Crystal; Space group; Case; Theory; Remark; Computed Eg [eV]; experiment
cubic argon; #225; at a pressure of 4.5 GPa; optB86b-vdW; -; 9.29; Ar (solid, Fm-3m) at ambient pressure: band gap = 14.17 eV (Wannier exciton series limit, exciton absorption spectra)
orthorhombic ordered Cd0.6Hg0.4S; #44; -; TASK; -; 1.43; -
orthorhombic Au7Cu; #69; -; r2SCAN; -; 0.00; -
trigonal Y3TiAl2O9; #164; -; PBEsol+DMFT; -; 0.00; -
orthorhombic NiPdIn2; #25; biaxially strained by +1% in the (001) plane; GAM; -; 0.00; -
rhombohedral WTi3S4Se4; #160; -; HSE06; -; 0.00; -
rhombohedral SrBiF6; #166; at a pressure of 8 GPa; LDA; -; 0.00; -
rhombohedral LiLa2FeO6; #148; biaxially strained by -2% in the (11-20) plane; HSEsol; not the ground state; 2.42; -